First-principles data

Crystal & Case & Theory & Remark & Result \\
\hline
bare amorphous InGaZnO4 & one impact of a neutral 25 eV Ar atom, incident along the normal, on a line that passes 1.57 Å from Ga 1.9 Å below the top and 1.76 Å from O 2.2 Å below the top, slab at 0 K, depths below the host's highest atom, negative above it & r2SCAN molecular dynamics & one trajectory, not a mean; a learned potential made the glass & distance from the projectile to its nearest atom (at 1.2 fs) 3.35 Å; distance from the projectile to its nearest atom (at 7.1 fs) 2.98 Å; distance from the projectile to its nearest atom (at 13 fs) 2.72 Å; distance from the projectile to its nearest atom (at 19 fs) 2.29 Å; distance from the projectile to its nearest atom (at 25.1 fs) 1.91 Å; distance from the projectile to its nearest atom (at 30.3 fs) 1.82 Å \\
clean TiN(100) surface & one impact of a neutral 15 eV Ar atom, incident along the normal, aimed at a point 0.1 Å from the highest atom, which is N, on a line that passes 0.10 Å from N at the top and 0.10 Å from Ti 2.2 Å below the top, slab at 0 K, depths below the host's highest atom, negative above it & r2SCAN molecular dynamics & one trajectory, not a mean & distance from the projectile to its nearest atom (at 67.3 fs) 2.86 Å; distance from the projectile to its nearest atom (at 81.2 fs) 3.31 Å; distance from the projectile to its nearest atom (at 93.8 fs) 3.33 Å; distance from the projectile to its nearest atom (at 107.2 fs) 3.33 Å; distance from the projectile to its nearest atom (at 120.3 fs) 3.71 Å \\
pristine Si(100) in the p(2×2) asymmetric-dimer structure & one impact of a neutral 25 eV C atom, incident along the normal, aimed at a point 0.1 Å from the highest Si atom, on a line that passes 0.10 Å from Si at the top and 1.82 Å from Si 1.4 Å below the top, slab at 0 K, depths below the host's highest atom, negative above it & r2SCAN molecular dynamics & one trajectory, not a mean & distance from the projectile to its nearest atom (at 22.1 fs) 2.66 Å; distance from the projectile to its nearest atom (at 29.5 fs) 3.54 Å \\
monolayer graphene in vacuum & one impact of a neutral 25 eV Cl atom, incident along the normal, on a line that passes 1.10 Å from C at the top and 1.11 Å from C at the top, slab at 0 K, depths below the host's highest atom, negative above it & r2SCAN molecular dynamics & one trajectory, not a mean & distance from the projectile to its nearest atom (at 52.9 fs) 2.25 Å; distance from the projectile to its nearest atom (at 73 fs) 2.80 Å; distance from the projectile to its nearest atom (at 90 fs) 3.36 Å \\
amorphous SiO2 with 4.1 Si-CH3 per nm² & one impact of a neutral 25 eV Ar atom, incident along the normal, on a line that passes 1.54 Å from O 3.2 Å below the top and 1.40 Å from O 5.8 Å below the top, slab at 0 K, depths below the host's highest atom, negative above it & r2SCAN molecular dynamics & one trajectory, not a mean; a learned potential made the glass & distance from the projectile to its nearest atom (at 36.7 fs) 2.21 Å; distance from the projectile to its nearest atom (at 42.9 fs) 1.94 Å; distance from the projectile to its nearest atom (at 72.2 fs) 1.69 Å; distance from the projectile to its nearest atom (at 106.7 fs) 2.51 Å; distance from the projectile to its nearest atom (at 243.2 fs) 2.43 Å; distance from the projectile to its nearest atom (at 340.7 fs) 2.31 Å \\
GaN(0001) with θ(Cl) = 3/4 ML, 1 ML being one per top Ga & one impact of a neutral 35 eV Ar atom, incident along the normal, on a line that passes 1.42 Å from Cl 1.8 Å above the top and 0.16 Å from Ga 0.1 Å below the top, slab at 0 K, depths below the host's highest atom, negative above it & r2SCAN molecular dynamics & one trajectory, not a mean & distance from the projectile to its nearest atom (at 34.6 fs) 1.73 Å; distance from the projectile to its nearest atom (at 39.3 fs) 1.65 Å; distance from the projectile to its nearest atom (at 58.1 fs) 2.14 Å; distance from the projectile to its nearest atom (at 108.5 fs) 2.41 Å; distance from the projectile to its nearest atom (at 147.5 fs) 2.96 Å; distance from the projectile to its nearest atom (at 172.2 fs) 3.79 Å \\
clean Pt(111) & one impact of a neutral 4 eV Xe atom, incident at 45° from the normal, on a line that passes 1.61 Å from Pt at the top and 0.84 Å from Pt at the top, slab at 0 K, depths below the host's highest atom, negative above it & r2SCAN molecular dynamics & one trajectory, not a mean & distance from the projectile to its nearest atom (at 1.3 fs) 4.47 Å; distance from the projectile to its nearest atom (at 27.2 fs) 4.12 Å; distance from the projectile to its nearest atom (at 53.7 fs) 3.63 Å; distance from the projectile to its nearest atom (at 80.1 fs) 3.05 Å; distance from the projectile to its nearest atom (at 107.1 fs) 2.53 Å; distance from the projectile to its nearest atom (at 130.4 fs) 2.28 Å \\